Computed values

Within r²SCAN+D3(BJ)-ATM, the platinum palladium selenide PtPdSe4 [C2/m] (ε_biax = +1.5% in the (100) plane) is found to have a volume of 20.6 Å³/atom.